Crystal	Symmetry	Case	Functional	Remark	Result
InAs	F-43m	slip by 1/2[1-10] on (111), in the shuffle set, under 3% compressive strain along the plane's normal, counting the work against that constant stress	PBEsol on r2SCAN geometries	not checked against measurements	γ_us (normal and lateral relaxation) 593 mJ/m²
wurtzite AlN with silicon substituted on 6.25% of cation sites and a compensating cation-vacancy concentration of 2.08% of cation sites	-	(0001) film, biaxial strain ε = +2%, one Al44Si3N48 quasirandom cell, no domain walls	DFT (PBEsol)	not checked against measurements	stiffness coefficient C11 334 GPa; stiffness coefficient C12 105 GPa; stiffness coefficient C13 101 GPa; stiffness coefficient C33 286 GPa; stiffness coefficient C44 115 GPa
adsorbed N2O on Ir(111)	-	-	detailed balance with unit sticking on optB88-vdW//rev-vdW-DF2	the same calculation in rev-vdW-DF2 missed its lab check on binding energies	log10 of the rate constant for desorption in s⁻¹ at 200 °C 10.1; log10 of the rate constant for desorption in s⁻¹ at 300 °C 11.2; log10 of the rate constant for desorption in s⁻¹ at 400 °C 11.9
gaseous CaBr2	-	name: calcium dibromide	PBE0-D3(BJ)//ωB97X-D3(BJ)	not checked against measurements	vertical ionization energy 9.59 eV; adiabatic IP 8.99 eV; EA_v 0.99 eV; adiabatic electron affinity EA_ad 1.21 eV; negative-ion vertical detachment energy 1.44 eV
wurtzite AlN(0001) film sandwiched between two Pt(111) electrodes under short-circuit boundary conditions	-	10 cation planes thick, fcc Pt strained to fit the film, abrupt single-domain model, at the interface that the polarization points away from	r2SCAN+rVV10	not checked against measurements; an electrode reconstructed	d_int (last cation plane of the film to first plane of the electrode) 2.64 angstrom; corrugation of the electrode plane nearest the film 0.35 angstrom; Bader charge per unit area of the electrode half nearer the interface 1.25 e/nm²; mean Bader charge q_Bader of the film's outermost N -1.94 e; height of the film's outermost N atom relative to its last cation plane 0.53 angstrom
fluorine-modified α-quartz SiO2(0001), obtained from the bare siloxane-terminated surface by replacing 3.5 O/nm² with 2 F apiece	-	reaction O(surface) + 2 HF(g) → 2 F(surface) + H2O(g), surface area of 1.44 nm² per cell	r2SCAN+rVV10	not checked against measurements; a rebuilt layer, which a real surface needn't reach	average ΔE of reaction over the coverage range from zero to the present coverage -1.64 eV; average ΔE of reaction over the coverage range from 2.8 per nm² to the present coverage -2.77 eV
ZrO2 in the tetragonal P42/nmc phase with 6.25% cerium substitution on the cation sublattice	-	in-plane lattice fixed to the polar phase's (111) plane at -3% biaxial strain, most stable orientation of this phase, one Zr30Ce2O64 special quasirandom structure	r2SCAN+rVV10	the tetragonal cell is distorted, and is tetragonal only on average	effective coordination number of cerium 7.3; d_mean(Ce), bond length 2.295 angstrom; effective coordination number of zirconium 6.2; d_mean(Zr), bond length 2.133 angstrom; effective coordination number of oxygen 3.2; d_mean(O), bond length 2.143 angstrom
perovskite SrTiO3:N,F (1 N_O + 1 F_O per 8 f.u.)	-	lowest-energy configuration found, zero stress, space group P1, pseudocubic axes a ≤ b ≤ c, single-domain response at 0 K and constant strain	DFT-LDA	the same calculation in r2SCAN+rVV10 missed its lab check; a very soft mode makes the permittivity uncertain along one axis; functionals disagree on how polar it is; the cell is polar, so this may be a frozen ferroelectric's response; its symmetry isn't settled; omits the quantum motion that keeps real SrTiO3 non-polar	lowest principal value of the static dielectric constant κ 209; median eigenvalue of the static permittivity tensor ε_s 248; highest principal value of the static permittivity tensor 317
amorphous HfAl2O5	-	one He atom, at one cell's lowest site, centred 2.24 Å from the nearest atom of the undisturbed glass, closest contact He to O 2.31 Å	rev-vdW-DF2 on r2SCAN+rVV10 geometries	not checked against measurements; a learned potential made the glass	dissolution energy (referenced to the free gas, negative if favorable) 0.49 eV
gas-phase dissociative ionization e⁻ + Ta(NtBu)Br3 → Ta(NtBu)Br2 + Br⁺ + 2 e⁻	-	-	ωB97M-V//ωB97X-D3(BJ)	not checked against measurements	thermodynamic threshold energy at 0 K 15.84 eV
reaction Sc(N(CH3)2)* + H* → Sc* + HN(CH3)2* on Al/Sc-terminated Al3Sc(111)	-	-	rev-vdW-DF2	the saddle is only one stage's, and another may be higher; DFT didn't follow the whole path	length of the breaking Sc-N bond in the transition state 2.09 angstrom; length of the forming N-H bond in the transition state 1.45 angstrom; imaginary frequency of the transition state (magnitude, rigid slab) 1150 cm-1; net Bader charge on the adsorbate in the activated complex 0.62 e; change in forward activation energy on including zero-point energy 0.00 eV
amorphous Si3N4 with 4.3 NH2 and 4.3 NH per nm²	-	reaction N-H* + Hf(OiPr)4 → N-Hf(OiPr)3* + iPrOH (Hf(OiPr)4 = tetraisopropoxohafnium) at a full inhibitor layer of acetic acid (bound by AcOH + NH2* → C2H3O2* + NH3; 4.3 per nm²), less one molecule per cell,, 1.16 nm² cell	rev-vdW-DF2//r2SCAN+rVV10	not checked against measurements; crowded by its periodic images; its edge-sharing tetrahedra may be unusually reactive; one patch of a glass that a learned potential made; the slab has a lower form	transition-state energy relative to the adsorbed state 1.18 eV
cubic calcium fluoride	-	La replacing Ca	r2SCAN with HSE06 band edges	the carriers may be the host's own; a further charge may be stable; this method missed its lab check	highest thermodynamically stable charge state 1 e
0.50 ML O/Mo(110) in the (2×1) phase (3-fold hollow sites)	-	reaction Hf(NMe2)4 → C8H23HfN4* + H* (by C-H scission, on the surface's metal atoms; Hf(NMe2)4 = tetrakis(dimethylamido)hafnium), A = 1.12 nm² per cell	RPBE//r2SCAN+rVV10	not checked against measurements; other bonds change too	adsorbed-product state energy with respect to the isolated reactants (with annealing of the surface) 0.66 eV
CH adsorbed on Ru(0001) precovered with 9.8 CH per nm²	-	1.02 nm² cell	rev-vdW-DF2	-	d(C_ads–Ru_surf), shortest 1.98 angstrom; carbon–hydrogen bond length in the adsorbate 1.10 angstrom
InCl2(H2O)-NH2 + H2O2 reaction in water (In–N bond oxidation, cluster model of InN)	-	with 3 extra water molecules treated explicitly, 1 mol L⁻¹ etchant, oxidation via a multistep mechanism	LC-ωPBE-D3(BJ)/SMD//B3LYP-D4	this method missed its lab check; no saddle was found, so a constrained structure stands in for it; includes the metal's uptake of water; the metal may hold too few waters	ΔG of TS1 for In-O bond formation at 25 °C with respect to the separate reactants 48.4 kJ mol⁻¹
indium(III) phosphide	-	pair made of Si replacing In and a P-on-In antisite, charge +1, Cs symmetry, local vibrational mode: the highest of 10 found about its light atoms, mainly a stretch of P-Si	r2SCAN meta-GGA	the defect has a further local mode, which wasn't calculated; further local modes may be missing	harmonic frequency 478 cm-1; harmonic wavenumber for a supercell of 64 lattice sites with single-k-point sampling 473 cm-1; harmonic frequency with the defect's ²⁸Si replaced by ³⁰Si 469 cm-1
amorphous indium-zinc oxide (1:2 In:Zn)	-	In atom (with a share of the trapped electrons; neighbours O at 2.10, 2.30 and 2.33 Å; nearest metal Zn at 2.58 Å; 3.13 Å from the defect) at interstitial H (charge -1; as a hydroxyl; nearest metals Zn at 2.3 Å, Zn at 2.4 Å, Zn at 2.5 Å, In at 2.8 Å and Zn at 3.0 Å)	r2SCAN meta-GGA	not checked against measurements; a learned potential made the glass; metals trap two of the electrons, and in HSE06 such forms are almost never as stable as charge +1; without the cell's charged background, about 0.2 eV higher per unit of positive charge; with the core hole its sign may differ	initial-state In 1s core-level shift (CLS) from the mean In binding energy in the defect-free film 0.47 eV; initial-state ΔBE(In 1s) vs. the same atom without the defect 0.28 eV
reaction hfac* → CF3C(O)CC(CF3)O* + H* on Al-terminated θ-CuAl2(001)	-	hfac: hexafluoroacetylacetonate	r2SCAN+rVV10//rev-vdW-DF2	the same calculation in rev-vdW-DF2 missed its lab check; the surface itself rearranges; the saddle has no imaginary mode on a rigid slab; a much lower path may exist	E_a from the adsorbed reactant 2.10 eV
gaseous PBr	-	-	PBE0-D3(BJ)	-	molecular dipole moment 0.28 D; ε_HOMO -6.84 eV; calculated HOMO-LUMO separation 3.91 eV; ZPE 2.6 kJ mol⁻¹; S⦵(298 K) 248 J/(mol K); harmonic ν̃ of the most intense IR band 441 cm-1
second intermediate in the aqueous oxidation of the Ge-Te bond of GeH2(OH)-TeGeH3 (a cluster model of GeTe) by H2O2	-	3 further explicit waters, etchant at 1 mol/L, multistep oxidation; at this point: with the bond whole after the oxidant has split	ωB97M-V/SMD//B3LYP-D4	-	Wiberg bond order (WBO) of the germanium–tellurium bond to the leaving group 0.84; IAO atomic charge at the Ge centre 0.79 e; charge of the departing Te atom in the intrinsic atomic orbital basis 0.88 e
SiMe3(NHSiMe3) adsorbed on amorphous Al2O3 with 7.2 OH per nm²	-	molecular adsorption, coverage 0.45 nm⁻²	RPBE-D3//r2SCAN+rVV10	not checked against measurements; one small patch, and a learned potential made the glass; the surface is metastable, as it has a lower form	adsorption energy (negative if bound) -1.06 eV
dissociative electron attachment to gas-phase CF3OCF3 yielding F⁻ and CF3OCF2	-	parent molecule: bis(trifluoromethyl) ether	r2SCAN-D4//ωB97X-D3(BJ)	not checked against measurements	thermodynamic threshold energy at 0 K 1.96 eV
orthorhombic Pca2_1 Hf0.5Zr0.5O2 doped with Ge on 6.25% of the cation sites, with uncompensated vacancies on 3.12% of the O sites	-	cell and ions relaxed to zero stress, single Hf15Zr15Ge2O62 SQS cell, single-domain state, 1 along the long axis, 3 along P measured from the fluorite phase	DFT (PBEsol)	not checked against measurements; functionals disagree widely	piezoelectric coefficient d33 -3.3 pm/V; clamped-film piezoelectric coefficient d33,f along c -4.97 pm/V
GaN, layered hexagonal, buckling suppressed by constraint, Sc dopant on 16.7% of cation sites	-	Ga40Sc8N48 SQS supercell, one configuration, coherent with wurtzite (0001) at -2% biaxial strain	r2SCAN+rVV10	-	unit-cell volume per cation site 22.97 Å3; axial ratio 1.665; average in-plane stress (positive = tensile, negative = compressive) -27.3 GPa
surface decomposition of AlClF* to AlF* + Cl* on the Al termination of Al3Ti(110)	-	-	harmonic transition-state theory on RPBE//rev-vdW-DF2	-	log10(k_f/s⁻¹) at 200 °C 8.3; log10(k_f/s⁻¹) at 300 °C 9.2; log10(k_f/s⁻¹) at 400 °C 9.7; log10(k_rev/s⁻¹) at 300 °C, per site at unit coverages 12.0
the gas-phase reaction Fe(CO)4(SMe2) → Fe(CO)4 + Me2S	-	-	a collision-limit estimate on PBE0-D3(BJ)	not checked against measurements; a ground state's spin is unsure	log10 k_∞ (s⁻¹), upper bound, 200 °C 7.1; log10 k_∞ (s⁻¹), upper bound, 300 °C 9.3; log10 k_∞ (s⁻¹), upper bound, 400 °C 10.9
Ti(CH3CH(CH3)O)4(NH3) adsorbed on N/Ti-terminated TiN(100)	-	-	rev-vdW-DF2	-	titanium–nitrogen bond length in the adsorbate 2.31 angstrom
amorphous 10:1:1 indium-gallium-zinc oxide	-	O atom (bonded to 4 In at 2.15 to 2.24 Å), melt-quench model no. 3, without defects	r2SCAN with semicore states	such values missed their lab check; a learned potential made the glass	¹⁷O QCC (C_Q) 2.47 MHz
WCl6(ads) on clean Cu(111)	-	molecular adsorption, coverage 1.14 nm⁻²	r2SCAN+rVV10	-	slab deformation energy 0.06 eV; molecular deformation energy on adsorption 0.61 eV; interaction energy (E_int) of the distorted fragments, adsorbate and surface -3.07 eV; change in nonlocal dispersion energy on adsorption -0.61 eV
hydroxylated hexagonal La2O3(0001) at a coverage of 10.0 OH per nm²	-	band of the bend of OH bonded to three La (mixed with the bend of OH bonded to two La; the 4th highest in wavenumber of 6 such; 5 modes per cell), in-plane cell area of 1.2 nm²	r2SCAN+rVV10	one of several forms of this termination	weight of the assigned motion in the band 70 %
gas-phase reaction e + B(AsH3) → B⁺ + AsH3 + 2e	-	-	B2GP-PLYP-D3(BJ)//ωB97X-D3(BJ)	not checked against measurements	thermodynamic threshold energy at 0 K 8.68 eV